Simulation summary

HfZr2Se3Te3 in P3m1, neutral Zr vacancy (next to 3 Se and 3 Te), 36-atom cell, from the pure elements
functional: r2SCAN+D3(BJ)
formation energy: 5.38 eV